Computed values

When a Cl atom (bonded to Ga; accepting an H bond from O; one of 3 alike) of intact adsorbed GaCl3 on low-cristobalite SiO2 (101) facet terminated by single silanols at 4.9/nm² (coverage = 0.61/nm2) is calculated with r²SCAN on r²SCAN+rVV10 geometries, the Q_Bader of Cl (ground state) is -0.58 e, the Bader charge of Cl with the core hole (hole charge included) is 0.12 e, the adsorbate Bader electron gain in the core-hole state (overstates charge transfer) is 0.10 and the peak-to-peak variation of the initial-state chlorine 2p3/2 shift among like atoms is 0.35 eV. We ran r²SCAN on r²SCAN+rVV10 geometries on a Cl atom (bonded to 3 Ru of the surface) of reacted SiMe2Cl2 (split into C2H6ClSi (on O and Ru) and Cl (on Ru)) on Ru(0001) with one hcp-bound O atom per four top-layer Ru atoms (2×2 periodicity) (coverage = 0.99/nm2) (remark: other products may be lower) and found that its Q_Bader of Cl (ground state) is -0.47 e, its Bader charge of Cl with the core hole (hole charge included) is -0.02 e and its adsorbate Bader electron gain in the core-hole state (overstates charge transfer) is 0.57.